Relaxed structures from a DFT study of S substituting for Ir at the metastable form of the coincidence interface of IrAl(110) with O-terminated α-quartz SiO2(0001)

They can include metastable forms and reference structures, such as a clean host or a free molecule. Learned potentials proposed many of the starting structures, and made any amorphous part.

A periodic cell (Al64Ir63S), relaxed in r2SCAN:
128
Lattice="11.9744 0 0 0 11.9744 0 0 0 11.9744" pbc="T T T"
Ir 3.061 0.005 0.02
Ir 8.905 0.004 0.018
Ir 11.969 3.07 0.019
Ir 11.97 8.91 0.02
Al 1.442 1.453 1.435
Al 10.524 1.452 1.433
Al 1.443 10.529 1.435
Al 10.522 10.528 1.435
Al 4.49 1.501 1.483
Al 7.476 1.501 1.483
Al 1.491 4.499 1.483
Al 4.484 4.494 1.484
Al 7.48 4.494 1.484
Al 10.474 4.5 1.482
Al 1.491 7.482 1.483
Al 4.485 7.488 1.485
Al 7.481 7.487 1.484
Al 10.475 7.481 1.483
Al 4.489 10.482 1.483
Al 7.476 10.481 1.482
Ir 2.99 0.004 2.981
Ir 5.984 0.003 2.98
Ir 8.975 0.004 2.98
Ir 11.969 0.004 2.997
Ir 2.984 2.992 2.975
Ir 5.983 2.996 2.979
Ir 8.981 2.992 2.974
Ir 11.97 2.999 2.981
Ir 2.988 5.991 2.98
Ir 5.983 5.991 2.979
Ir 8.977 5.991 2.98
Ir 11.97 5.99 2.982
Ir 2.984 8.989 2.975
Ir 5.983 8.986 2.979
Ir 8.981 8.989 2.974
Ir 11.97 8.982 2.981
Al 1.487 1.496 4.469
Al 4.48 1.498 4.469
Al 7.486 1.499 4.469
Al 10.478 1.496 4.469
Al 1.489 4.488 4.469
Al 4.481 4.49 4.47
Al 7.484 4.49 4.47
Al 10.476 4.489 4.469
Al 1.489 7.493 4.469
Al 4.481 7.491 4.47
Al 7.484 7.491 4.47
Al 10.476 7.493 4.469
Al 1.487 10.485 4.469
Al 4.48 10.483 4.469
Al 7.486 10.483 4.469
Al 10.478 10.485 4.469
Ir 2.992 0.003 5.971
Ir 5.982 0.003 5.969
Ir 8.974 0.003 5.971
Ir 11.97 0.003 5.977
Ir 2.989 2.996 5.972
Ir 5.983 2.994 5.969
Ir 8.976 2.996 5.971
Ir 11.97 2.999 5.97
Ir 2.987 5.99 5.969
Ir 5.983 5.99 5.966
Ir 8.978 5.991 5.969
Ir 11.97 5.991 5.969
Ir 2.989 8.985 5.971
Ir 5.983 8.987 5.969
Ir 8.976 8.985 5.971
Ir 11.97 8.982 5.97
Al 1.497 1.506 7.469
Al 4.486 1.501 7.47
Al 7.479 1.501 7.469
Al 10.468 1.507 7.469
Al 1.492 4.495 7.469
Al 4.489 4.498 7.465
Al 7.476 4.498 7.465
Al 10.474 4.495 7.469
Al 1.492 7.486 7.469
Al 4.49 7.483 7.465
Al 7.476 7.483 7.465
Al 10.474 7.486 7.469
Al 1.497 10.475 7.469
Al 4.487 10.481 7.469
Al 7.479 10.481 7.469
Al 10.468 10.474 7.468
Ir 11.969 0.003 8.881
Ir 2.992 0.003 8.964
Ir 5.983 0.003 8.958
Ir 8.973 0.004 8.964
Ir 2.998 3.006 8.962
Ir 5.983 2.997 8.966
Ir 8.967 3.006 8.962
Ir 11.969 3.001 8.963
Ir 2.99 5.99 8.966
Ir 5.983 5.99 8.967
Ir 8.976 5.991 8.965
Ir 11.97 5.99 8.957
Ir 2.999 8.974 8.961
Ir 5.982 8.984 8.966
Ir 8.966 8.975 8.962
Ir 11.97 8.981 8.962
Al 4.489 1.494 10.47
Al 7.476 1.493 10.47
Al 10.428 1.55 10.473
Al 1.537 1.551 10.473
Al 1.484 4.499 10.47
Al 4.485 4.494 10.468
Al 7.48 4.494 10.468
Al 10.481 4.499 10.47
Al 1.484 7.482 10.47
Al 4.486 7.487 10.468
Al 7.48 7.487 10.468
Al 10.481 7.482 10.47
Al 1.542 10.428 10.47
Al 10.426 10.431 10.472
Al 4.489 10.488 10.469
Al 7.476 10.487 10.47
S 0.003 11.969 11.338
Ir 5.983 0.003 11.953
Ir 2.996 3.005 11.969
Ir 5.982 3.001 11.961
Ir 8.969 3.003 11.969
Ir 2.994 5.991 11.961
Ir 5.983 5.991 11.963
Ir 8.971 5.991 11.961
Ir 11.97 5.99 11.953
Ir 2.996 8.978 11.969
Ir 5.983 8.98 11.96
Ir 8.969 8.977 11.968

A periodic cell (Al63Ir62O72SSi30), relaxed in r2SCAN with the first 38 atoms held:
228
Lattice="0 8.4671 0 -14.9678 0 0 -0.5957 -0.9874 24.3808" pbc="T T T"
Al -13.239 5.797 0.033
Ir -11.657 3.868 0.146
Al -4.309 5.951 0.081
Ir -5.744 3.912 0.221
Ir -14.895 3.961 0.208
Ir -8.651 4.042 0.193
Ir -2.749 4.044 0.239
Ir -8.664 8.09 0.151
Ir -14.698 8.233 0.214
Ir -11.919 8.235 0.2
Ir -2.847 8.153 0.22
Ir -5.692 8.268 0.215
Si -12.256 1.557 21.5
Si -9.775 5.786 21.554
Si -14.774 5.717 21.72
Si -7.332 1.705 21.752
Si -2.222 1.683 21.795
Si -4.748 5.97 21.777
O -13.635 0.93 21.986
O -1.036 4.882 22.315
O -11.019 5.281 22.415
O -5.954 1.797 22.627
O -8.52 5.962 22.594
O -3.39 6.124 22.657
O -8.517 1.455 22.835
O -11.308 1.643 22.833
O -3.344 1.231 22.923
O -0.981 1.627 22.895
O -5.862 5.511 22.922
O -13.757 5.891 22.994
Al -14.227 0.885 23.607
Al -2.142 5.131 23.638
Al -4.931 0.855 23.801
Al -7.631 5.021 23.814
Al -10.921 5.033 24.148
Al -10.831 0.613 24.221
Al -1.972 0.691 24.34
Al -7.91 0.736 24.374
Ir -8.772 1.663 2.148
Al -13.247 3.76 2.09
Al -10.24 3.789 2.129
Ir -11.768 5.901 2.149
Al -10.268 8.015 2.071
Ir -14.781 1.71 2.206
Ir -11.75 1.67 2.175
Ir -5.772 1.687 2.223
Ir -2.787 1.68 2.204
Al -7.256 3.8 2.176
Al -4.267 3.778 2.203
Al -1.307 3.81 2.235
Ir -14.755 5.904 2.187
Ir -8.777 5.916 2.174
Ir -5.776 5.913 2.201
Al -13.286 8.041 2.211
Al -7.255 8.009 2.166
Al -4.274 8.043 2.229
Al -1.277 8.018 2.15
Ir -2.772 5.932 2.252
Al -13.267 1.688 4.244
Al -10.283 1.678 4.211
Al -13.279 5.911 4.228
Al -10.265 5.915 4.217
Al -7.284 5.918 4.239
Al -7.263 1.681 4.255
Al -4.267 1.683 4.302
Al -1.302 1.685 4.281
Ir -14.758 3.79 4.312
Ir -11.77 3.799 4.256
Ir -8.771 3.78 4.264
Ir -5.77 3.8 4.317
Ir -2.79 3.795 4.346
Al -4.276 5.92 4.277
Al -1.275 5.922 4.292
Ir -14.771 8.04 4.304
Ir -11.769 8.014 4.263
Ir -8.776 8.036 4.264
Ir -5.777 8.025 4.313
Ir -2.772 8.034 4.338
Ir -11.764 1.673 6.325
Ir -8.79 1.682 6.336
Ir -11.778 5.905 6.33
Ir -8.773 5.9 6.323
Al -10.284 8.027 6.348
Ir -14.763 1.667 6.399
Ir -5.769 1.676 6.393
Ir -2.78 1.67 6.448
Al -13.257 3.797 6.398
Al -10.281 3.792 6.377
Al -7.27 3.789 6.388
Ir -14.752 5.918 6.381
Ir -5.785 5.915 6.382
Ir -2.785 5.912 6.408
Al -13.276 8.025 6.421
Al -7.276 8.038 6.407
Al -4.272 8.037 6.441
Al -4.287 3.784 6.475
Al -1.285 3.79 6.454
Al -1.266 8.035 6.473
Al -13.204 1.692 8.447
Al -7.32 1.666 8.445
Ir -11.735 3.795 8.434
Al -10.273 5.914 8.395
Ir -11.757 8.018 8.414
Ir -8.82 8.039 8.391
Al -10.311 1.676 8.488
Ir -14.73 3.816 8.454
Ir -8.749 3.808 8.462
Ir -5.855 3.789 8.532
Ir -2.781 3.768 8.55
Al -7.307 5.942 8.476
Al -4.326 5.908 8.504
Ir -14.711 8.034 8.549
Ir -2.766 8.011 8.518
Ir -5.774 8.061 8.484
Al -13.289 5.904 8.568
Al -1.221 5.916 8.556
Al -4.251 1.664 8.706
Al -1.29 1.681 8.686
Ir -8.88 1.596 10.486
Ir -14.503 1.783 10.516
Ir -11.689 5.812 10.461
Ir -2.803 5.849 10.496
Ir -5.88 5.973 10.507
Ir -8.856 6.058 10.481
Al -7.415 -0.388 10.576
Ir -5.943 1.694 10.578
Ir -11.714 1.763 10.599
Al -10.127 3.84 10.65
Al -4.404 3.81 10.688
Ir -14.786 5.868 10.732
Ir -1.251 3.643 10.803
Ir -13.067 -0.423 10.868
S -2.685 -0.317 10.875
Ir -7.441 3.821 10.915
Al -13.105 3.783 11.279
Al -10.42 7.92 11.263
Al -4.878 -0.456 11.412
Al -0.454 -0.282 11.584
Al -7.304 5.821 12.53
Al -10.118 1.695 12.602
Al -12.901 6.141 12.608
Al -1.725 5.281 12.7
Al -5.467 1.731 12.916
Al -0.862 2.345 12.881
O -10.354 -0.03 13.098
O -12.984 4.329 13.077
O -4.97 -0.042 13.216
O -0.946 0.463 13.206
O -7.594 4.18 13.168
O -2.171 3.801 13.699
O -1.908 6.601 13.846
O -4.551 2.703 13.95
O -7.046 6.867 13.89
O -9.614 2.61 13.951
O -14.655 2.589 14.115
O -12.205 6.776 14.053
Si -5.979 -0.56 14.42
Si -11.186 -0.535 14.444
Si -8.572 3.733 14.399
Si -1.327 -0.526 14.497
Si -13.647 3.752 14.484
Si -3.473 3.608 14.688
O -6.658 0.919 14.756
O -9.355 5.032 14.941
O -11.962 0.762 15.006
O -14.459 5.025 15.068
O -4.208 4.995 15.097
O -2.324 0.42 15.351
O -15.071 7.527 15.498
O -10.077 7.47 15.532
O -12.54 3.248 15.554
O -7.566 3.219 15.573
O -5.128 7.405 15.681
O -2.876 2.928 16.024
Si -7.012 1.816 16.117
Si -12.093 1.831 16.209
Si -14.597 6.145 16.22
Si -9.555 6.074 16.158
Si -4.553 6.019 16.298
Si -2.283 1.52 16.54
O -10.655 1.992 16.922
O -5.645 1.996 16.947
O -8.149 6.286 16.928
O -13.179 6.356 16.947
O -8.136 1.115 17.032
O -0.797 1.748 17.095
O -3.21 6.339 17.109
O -10.661 5.501 17.181
O -13.178 1.306 17.293
O -5.666 5.451 17.316
O -0.712 5.613 17.311
O -3.265 1.019 17.713
Si -9.51 1.366 17.869
Si -12.062 5.738 17.942
Si -7.108 5.689 18.007
Si -14.555 1.455 18.122
Si -2.091 5.793 18.13
Si -4.728 1.498 18.187
O -9.935 -0.067 18.472
O -12.516 4.308 18.532
O -7.579 4.253 18.559
O -2.583 4.414 18.831
O -14.894 0.104 18.95
O -5.418 0.223 18.861
O -9.283 2.389 19.097
O -14.444 2.673 19.176
O -11.885 6.789 19.15
O -4.564 2.696 19.253
O -7.017 6.694 19.278
O -1.927 6.889 19.29
Si -10.85 -0.577 19.709
Si -8.482 3.625 19.74
Si -13.375 3.733 19.773
Si -3.566 3.761 19.935
Si -6.25 -0.552 19.989
Si -0.959 -0.523 20.023
O -11.624 0.684 20.307
O -9.456 4.74 20.35
O -14.162 4.959 20.445
O -4.518 4.866 20.633
O -7.266 0.462 20.712
O -1.937 0.604 20.655
O -12.434 3.04 20.874
O -7.529 3.079 20.933
O -9.957 7.237 20.87
O -2.674 3.038 21.081
O -5.209 7.354 21.104
O -15.17 7.199 21.222

A periodic cell (Al63Ir62O72SSi30), relaxed in r2SCAN with the first 38 atoms held:
228
Lattice="0 8.4671 0 -14.9678 0 0 -0.5957 -0.9874 24.3808" pbc="T T T"
Al -13.239 5.797 0.033
Ir -11.657 3.868 0.146
Al -4.309 5.951 0.081
Ir -5.744 3.912 0.221
Ir -14.895 3.961 0.208
Ir -8.651 4.042 0.193
Ir -2.749 4.044 0.239
Ir -8.664 8.09 0.151
Ir -14.698 8.233 0.214
Ir -11.919 8.235 0.2
Ir -2.847 8.153 0.22
Ir -5.692 8.268 0.215
Si -12.256 1.557 21.5
Si -9.775 5.786 21.554
Si -14.774 5.717 21.72
Si -7.332 1.705 21.752
Si -2.222 1.683 21.795
Si -4.748 5.97 21.777
O -13.635 0.93 21.986
O -1.036 4.882 22.315
O -11.019 5.281 22.415
O -5.954 1.797 22.627
O -8.52 5.962 22.594
O -3.39 6.124 22.657
O -8.517 1.455 22.835
O -11.308 1.643 22.833
O -3.344 1.231 22.923
O -0.981 1.627 22.895
O -5.862 5.511 22.922
O -13.757 5.891 22.994
Al -14.227 0.885 23.607
Al -2.142 5.131 23.638
Al -4.931 0.855 23.801
Al -7.631 5.021 23.814
Al -10.921 5.033 24.148
Al -10.831 0.613 24.221
Al -1.972 0.691 24.34
Al -7.91 0.736 24.374
Al -13.239 3.762 2.089
Al -10.239 3.789 2.135
Al -10.266 8.013 2.077
Al -1.273 8.019 2.147
Ir -14.773 1.713 2.197
Ir -11.743 1.67 2.179
Ir -8.775 1.661 2.155
Ir -5.78 1.687 2.217
Ir -2.79 1.677 2.191
Al -7.262 3.8 2.178
Al -4.272 3.779 2.198
Al -1.305 3.813 2.227
Ir -14.749 5.906 2.182
Ir -11.762 5.901 2.153
Ir -8.778 5.912 2.186
Ir -5.783 5.911 2.202
Ir -2.774 5.936 2.241
Al -13.279 8.041 2.213
Al -7.261 8.007 2.171
Al -4.282 8.04 2.227
Al -13.256 1.687 4.238
Al -10.282 1.674 4.228
Al -13.27 5.914 4.229
Al -10.258 5.915 4.234
Al -7.273 1.674 4.252
Al -4.276 1.682 4.276
Al -1.295 1.686 4.251
Ir -14.75 3.793 4.296
Ir -11.763 3.801 4.266
Ir -8.77 3.775 4.283
Ir -5.778 3.796 4.314
Ir -2.79 3.8 4.317
Al -7.285 5.918 4.257
Al -4.284 5.922 4.272
Al -1.273 5.926 4.272
Ir -14.767 8.042 4.299
Ir -11.762 8.013 4.272
Ir -8.779 8.03 4.28
Ir -5.782 8.021 4.311
Ir -2.775 8.032 4.323
Ir -11.768 1.672 6.337
Ir -11.771 5.909 6.343
Ir -14.763 1.67 6.375
Ir -8.781 1.665 6.351
Ir -5.775 1.661 6.368
Ir -2.782 1.685 6.385
Al -13.272 3.796 6.395
Al -10.272 3.79 6.398
Al -7.265 3.792 6.417
Al -4.286 3.794 6.444
Al -1.264 3.794 6.412
Ir -14.757 5.921 6.367
Ir -8.763 5.908 6.36
Ir -5.783 5.918 6.393
Ir -2.777 5.904 6.384
Al -13.266 8.028 6.421
Al -10.279 8.028 6.395
Al -7.281 8.029 6.432
Al -4.264 8.033 6.436
Al -1.296 8.036 6.462
Ir -11.774 3.796 8.419
Ir -8.795 3.771 8.442
Al -10.256 5.919 8.427
Al -13.252 1.698 8.467
Al -10.321 1.667 8.497
Al -7.282 1.714 8.475
Al -1.303 1.663 8.547
Ir -14.77 3.808 8.47
Ir -5.747 3.775 8.466
Ir -2.742 3.792 8.481
Al -13.299 5.9 8.504
Al -7.293 5.859 8.549
Al -4.251 5.923 8.498
Al -1.275 5.943 8.524
Ir -14.738 8.029 8.512
Ir -11.769 8.031 8.468
Ir -2.811 8.045 8.502
Ir -8.78 8.058 8.468
Ir -5.794 8.058 8.488
Al -4.258 1.67 8.553
Ir -11.751 5.824 10.432
Ir -14.714 1.667 10.48
Ir -8.812 1.786 10.517
Ir -5.749 5.926 10.497
Ir -8.863 6.005 10.502
Ir -11.771 1.753 10.569
Ir -5.822 1.824 10.552
Al -10.274 3.841 10.613
Ir -14.775 5.935 10.588
Ir -2.736 6.037 10.562
Al -7.289 7.925 10.647
Ir -2.852 1.578 10.682
Al -4.164 3.876 10.66
Ir -13.261 -0.429 10.852
Ir -1.209 3.792 10.891
Al -10.492 7.915 11.14
Al -13.302 3.739 11.202
Al -1.152 -0.374 11.329
Al -4.354 7.848 11.251
S -7.357 1.144 12.183
Al -7.087 5.59 12.496
Al -4.441 1.594 12.634
Al -10.282 1.711 12.603
Al -12.843 6.043 12.587
Al -1.948 5.222 12.803
Al -1.121 2.219 12.854
O -10.401 -0.056 12.995
O -13.148 4.268 13.013
O -4.774 -0.13 13.085
O -1.064 0.282 13.105
O -7.856 4.185 13.071
O -2.285 3.71 13.743
O -6.725 6.657 13.8
O -14.809 2.488 14.01
O -9.762 2.583 13.962
O -1.981 6.484 13.988
O -12.155 6.683 14.017
O -4.519 2.453 14.098
Si -5.786 7.823 14.331
Si -13.785 3.63 14.42
Si -8.623 3.648 14.372
Si -11.139 7.854 14.387
Si -1.328 7.857 14.488
Si -3.519 3.471 14.806
O -6.648 0.57 14.955
O -11.936 0.651 14.992
O -14.527 4.906 15.083
O -9.364 4.878 15.104
O -4.307 4.822 15.163
O -2.243 0.418 15.346
O -7.521 3.022 15.394
O -12.639 3.106 15.441
O -15.036 7.446 15.449
O -9.994 7.395 15.428
O -4.838 7.341 15.544
Si -6.976 1.677 16.082
O -2.82 2.892 16.134
Si -12.091 1.757 16.16
Si -9.505 6.045 16.181
Si -14.566 6.074 16.198
Si -4.484 5.969 16.287
Si -2.243 1.455 16.586
O -10.663 1.988 16.875
O -5.632 1.987 16.945
O -13.118 6.297 16.862
O -8.097 6.318 16.927
O -8.126 1.135 17.086
O -0.764 1.681 17.147
O -3.1 6.206 17.058
O -13.144 1.241 17.285
O -10.6 5.583 17.271
O -5.613 5.557 17.364
O -0.606 5.593 17.38
O -3.262 0.93 17.718
Si -9.519 1.389 17.854
Si -12.044 5.76 17.946
Si -7.077 5.719 18.019
Si -14.497 1.418 18.144
Si -2.015 5.76 18.145
Si -4.714 1.482 18.171
O -9.961 -0.043 18.464
O -12.48 4.329 18.551
O -7.556 4.272 18.551
O -5.424 0.239 18.887
O -2.501 4.409 18.898
O -14.826 0.088 19.005
O -9.32 2.43 19.077
O -11.948 6.837 19.145
O -14.385 2.662 19.166
O -4.505 2.696 19.221
O -7.025 6.694 19.316
O -1.91 6.912 19.263
Si -10.868 -0.567 19.696
Si -8.474 3.635 19.718
Si -13.348 3.743 19.778
Si -3.545 3.763 19.943
Si -6.251 -0.548 20.004
Si -0.947 -0.521 20.028
O -11.62 0.701 20.308
O -9.437 4.744 20.358
O -14.161 4.96 20.446
O -1.926 0.617 20.647
O -4.513 4.866 20.632
O -7.276 0.446 20.739
O -12.43 3.053 20.902
O -7.527 3.066 20.913
O -9.984 7.229 20.858
O -2.688 3.046 21.12
O -5.203 7.362 21.121
O -15.195 7.198 21.25

A periodic cell (Al63Ir62O72SSi30), relaxed in r2SCAN with the first 38 atoms held:
228
Lattice="0 8.4671 0 -14.9678 0 0 -0.5957 -0.9874 24.3808" pbc="T T T"
Al -13.239 5.797 0.033
Ir -11.657 3.868 0.146
Al -4.309 5.951 0.081
Ir -5.744 3.912 0.221
Ir -14.895 3.961 0.208
Ir -8.651 4.042 0.193
Ir -2.749 4.044 0.239
Ir -8.664 8.09 0.151
Ir -14.698 8.233 0.214
Ir -11.919 8.235 0.2
Ir -2.847 8.153 0.22
Ir -5.692 8.268 0.215
Si -12.256 1.557 21.5
Si -9.775 5.786 21.554
Si -14.774 5.717 21.72
Si -7.332 1.705 21.752
Si -2.222 1.683 21.795
Si -4.748 5.97 21.777
O -13.635 0.93 21.986
O -1.036 4.882 22.315
O -11.019 5.281 22.415
O -5.954 1.797 22.627
O -8.52 5.962 22.594
O -3.39 6.124 22.657
O -8.517 1.455 22.835
O -11.308 1.643 22.833
O -3.344 1.231 22.923
O -0.981 1.627 22.895
O -5.862 5.511 22.922
O -13.757 5.891 22.994
Al -14.227 0.885 23.607
Al -2.142 5.131 23.638
Al -4.931 0.855 23.801
Al -7.631 5.021 23.814
Al -10.921 5.033 24.148
Al -10.831 0.613 24.221
Al -1.972 0.691 24.34
Al -7.91 0.736 24.374
Al -13.24 3.764 2.091
Al -10.239 3.79 2.136
Al -10.266 8.018 2.079
Al -1.273 8.023 2.15
Ir -14.769 1.715 2.2
Ir -11.74 1.672 2.188
Ir -8.775 1.662 2.157
Ir -5.783 1.688 2.227
Ir -2.792 1.681 2.196
Al -7.263 3.801 2.179
Al -4.272 3.782 2.201
Al -1.304 3.816 2.23
Ir -14.749 5.909 2.184
Ir -11.762 5.903 2.154
Ir -8.778 5.918 2.184
Ir -5.785 5.916 2.204
Ir -2.775 5.94 2.243
Al -13.277 8.045 2.216
Al -7.262 8.013 2.175
Al -4.283 8.045 2.231
Al -10.275 1.681 4.247
Al -1.289 1.694 4.249
Al -13.271 5.919 4.231
Al -10.264 5.92 4.229
Al -13.246 1.691 4.256
Al -7.281 1.684 4.275
Al -4.287 1.689 4.293
Ir -14.745 3.799 4.301
Ir -11.764 3.804 4.272
Ir -8.773 3.779 4.277
Ir -5.78 3.804 4.319
Ir -2.793 3.807 4.32
Al -7.289 5.923 4.258
Al -4.283 5.929 4.271
Al -1.273 5.931 4.278
Ir -14.764 8.047 4.302
Ir -11.759 8.017 4.28
Ir -8.779 8.04 4.288
Ir -5.787 8.029 4.324
Ir -2.776 8.04 4.326
Ir -8.788 5.901 6.339
Ir -14.756 1.68 6.379
Ir -11.754 1.673 6.363
Ir -8.786 1.688 6.388
Ir -5.787 1.679 6.407
Ir -2.771 1.697 6.379
Al -13.26 3.799 6.415
Al -10.282 3.785 6.396
Al -7.269 3.792 6.415
Al -1.261 3.808 6.413
Ir -14.752 5.927 6.372
Ir -11.778 5.919 6.351
Ir -5.785 5.923 6.394
Ir -2.786 5.914 6.386
Al -13.261 8.04 6.433
Al -10.281 8.044 6.403
Al -7.296 8.049 6.443
Al -4.268 8.045 6.441
Al -4.299 3.804 6.456
Al -1.286 8.042 6.461
Ir -11.739 3.789 8.436
Al -10.284 5.946 8.425
Al -13.243 1.719 8.473
Al -4.214 1.686 8.502
Al -1.289 1.676 8.532
Ir -14.772 3.82 8.477
Ir -8.752 3.828 8.464
Ir -5.793 3.802 8.521
Ir -2.754 3.817 8.474
Al -13.283 5.911 8.521
Al -4.271 5.949 8.53
Al -7.301 5.952 8.477
Al -1.277 5.956 8.517
Ir -14.723 8.039 8.516
Ir -2.796 8.05 8.494
Ir -11.762 8.068 8.499
Ir -8.806 8.107 8.477
Ir -5.792 8.076 8.501
Al -7.331 1.732 8.639
Al -10.24 1.695 8.699
Ir -14.727 1.652 10.475
Ir -11.756 5.759 10.458
Ir -5.87 5.9 10.488
Ir -8.849 5.973 10.47
Ir -5.554 1.78 10.562
Ir -14.803 5.935 10.566
Ir -2.747 6.058 10.566
Al -7.379 8.006 10.559
Ir -2.768 1.566 10.673
Ir -11.834 1.813 10.652
Al -10.188 3.725 10.701
Al -4.14 3.924 10.687
Ir -7.627 3.577 10.908
Ir -1.237 3.765 10.894
Ir -13.266 8.022 10.896
Al -10.59 7.904 11.112
Al -13.403 3.767 11.229
Al -1.142 -0.377 11.334
Al -4.43 7.814 11.256
S -7.504 1.456 11.834
Al -7.232 5.758 12.5
Al -12.892 6.112 12.59
Al -4.378 1.561 12.673
Al -1.062 2.178 12.825
Al -1.962 5.245 12.793
O -10.342 -0.104 12.949
Al -10.84 1.674 12.875
O -13.215 4.345 13.035
O -4.809 -0.148 13.105
O -1.035 0.272 13.126
O -7.65 4.152 13.089
O -2.281 3.749 13.744
O -9.758 2.654 13.78
O -6.878 6.778 13.827
O -14.8 2.492 14.032
O -1.983 6.49 14.005
O -4.486 2.445 14.119
O -12.196 6.732 14.051
Si -8.62 3.649 14.307
Si -11.096 7.837 14.333
Si -5.849 7.876 14.341
Si -13.822 3.675 14.431
Si -1.337 7.862 14.502
O -11.77 0.845 14.726
Si -3.504 3.5 14.802
O -6.672 0.678 14.899
O -9.331 4.968 14.929
O -14.573 4.906 15.143
O -4.322 4.842 15.153
O -2.266 0.43 15.339
O -7.634 3.052 15.445
O -12.617 3.158 15.405
O -10.032 7.427 15.465
O -15.05 7.464 15.48
O -4.942 7.351 15.567
Si -7.005 1.714 16.085
Si -12.076 1.788 16.075
O -2.807 2.928 16.138
Si -9.51 6.03 16.124
Si -14.593 6.092 16.235
Si -4.517 5.979 16.282
Si -2.256 1.476 16.573
O -10.664 1.955 16.83
O -5.661 2.021 16.944
O -13.132 6.304 16.877
O -8.119 6.279 16.899
O -8.129 1.117 17.086
O -13.16 1.173 17.115
O -0.768 1.677 17.125
O -3.135 6.236 17.054
O -10.622 5.505 17.165
O -5.632 5.534 17.362
O -0.635 5.624 17.413
O -3.283 0.955 17.699
Si -9.525 1.383 17.844
Si -12.03 5.739 17.915
Si -7.094 5.709 18.01
Si -14.471 1.38 18.069
Si -4.734 1.497 18.162
Si -2.057 5.789 18.153
O -9.961 -0.04 18.463
O -12.464 4.321 18.54
O -7.57 4.267 18.549
O -14.81 0.059 18.946
O -5.439 0.244 18.867
O -2.532 4.433 18.898
O -9.353 2.447 19.048
O -14.3 2.612 19.094
O -11.892 6.807 19.112
O -4.523 2.7 19.221
O -7.049 6.709 19.287
O -1.946 6.947 19.264
Si -10.859 -0.572 19.699
Si -8.492 3.633 19.714
Si -13.335 3.728 19.764
Si -3.561 3.763 19.945
Si -6.258 -0.547 19.989
Si -0.932 -0.513 20.002
O -11.639 0.683 20.302
O -9.449 4.749 20.348
O -14.175 4.918 20.449
O -1.882 0.641 20.634
O -4.53 4.857 20.639
O -7.275 0.448 20.734
O -12.413 3.048 20.89
O -7.546 3.057 20.901
O -9.976 7.234 20.863
O -2.695 3.042 21.111
O -5.207 7.351 21.096
O -15.169 7.189 21.206
